## Sc2GeTe (space group R-3m)
revTPSS results
density of states within about 0.2 eV of the Fermi energy: 0.186 states/eV per atom
average electron speed at the Fermi level: 5.976 10⁵ m/s
energy difference ΔE with respect to the P63/mmc phase: 20.16 meV/atom